MnGaGe in P4/nmm, Hg substituting for Ga, 1 in 8
functional: r2SCAN
density of states within about 0.4 eV of the Fermi energy: 0.416 states/eV per atom
electron spin polarization in an energy window around E_F: -24.57 %
total spin magnetic moment of the cell: 27.12 Bohr magnetons
largest atomic spin magnetic moment: 3.607 Bohr magnetons

Heusler TiCo2Si
functional: PET-OMat-S (machine-learned potential)
mean atomic volume: 11.9 Å³/atom

LaGeI in P-3m1
functional: SCAN+rVV10
density of states within about 0.2 eV of the Fermi energy: 0.312 states/eV per atom

CoPt2Cu in R-3m, (11-20) surface, 13.4 Å thick film
functional: LDA
density of states within about 0.2 eV of the Fermi energy: 1.047 states/eV per atom
electron spin polarization in an energy window around E_F: -54.39 %
largest atomic spin magnetic moment: 2.020 Bohr magnetons

CoCuAl in P2_1/m, neutral cobalt vacancy (VCo), periodic cell with 24 atoms
functional: HSE06
density of states within about 0.4 eV of the Fermi energy: 0.250 states/eV per atom
electron spin polarization in an energy window around E_F: -16.86 %
total spin magnetic moment of the cell: 12.17 Bohr magnetons
largest atomic spin magnetic moment: 1.923 Bohr magnetons

ScIrGa2 in P21/m, (001) surface, 14.4 Å film
functional: HSE06
vacuum work function: 3.37 eV

MgAl2Se4 in I-42m, antimony on the selenium site (SbSe), site fraction 1/20
functional: MS1
remark: doubtful: it includes the strain energy of another functional's geometry
substitutional energy: 2.59 eV

Pb4SnS5 in C2/m, (110) surface, 7.8 Å thick film
functional: WC
CBM depth below vacuum: 3.51 eV

Sr2Au4AgZn3 in P-4m2, neutral gold vacancy (VAu) (site 3 of 3), periodic cell with 30 atoms
functional: PBEsol
density of states within about 0.4 eV of the Fermi energy: 0.402 states/eV per atom

TiNbZn4 in F-43m, silver on the zinc site (AgZn), site fraction 1/16
functional: r2SCAN
lattice constant a: 7.094 Å
mean dopant–neighbour distance over the 6 closest atoms: 2.545 Å
volumetric strain based on volume per atom: 1.358 %

CaY2Te3, (010) slab, thickness of about 9 Å, with substitution of the outermost Ca by Sr
functional: HSE06
vacuum work function: 2.51 eV

Cs2HgF4 in I4/mmm, rubidium on the cesium site (RbCs), doped with 10% rubidium
functional: PBEsol
computed max. energy gap near E_F: 1.948 eV
computed energy gap between occupied and unoccupied states: 1.948 eV